Simulation summary

[r2SCAN] intermetallic Sc6IrPt5 (space group #65): real part of the relative permittivity at 633 nm = -7.5, imaginary permittivity ε″ at 633 nm = 7.7
[r2SCAN] HfCu3Si2 (hafnium copper silicide) (space group #12): real part of the relative permittivity at 633 nm = 4.6, imaginary permittivity ε″ at 633 nm = 19
[r2SCAN] Ni4Rh3 (space group I4/mmm): real part of the relative permittivity at 633 nm = -20, imaginary permittivity ε″ at 633 nm = 25
[r2SCAN] intermetallic Pt6AgIn8 (space group #148): real part of the relative permittivity at 633 nm = -2.2, imaginary permittivity ε″ at 633 nm = 23
[r2SCAN] PrAgAs2 (praseodymium silver arsenide) (space group #62): real part of the relative permittivity at 633 nm = 12, imaginary permittivity ε″ at 633 nm = 16
[r2SCAN] Zr6CoSb2 (space group P-62m): real part of the relative permittivity at 633 nm = 3.7, imaginary permittivity ε″ at 633 nm = 20
[r2SCAN] Au4Sn3Bi (space group Cmmm): real part of the relative permittivity at 633 nm = -26, imaginary permittivity ε″ at 633 nm = 22
[r²SCAN+rVV10] Tl2SbSe3 (space group #12): real part of the relative permittivity at 633 nm = 22, imaginary permittivity ε″ at 633 nm = 18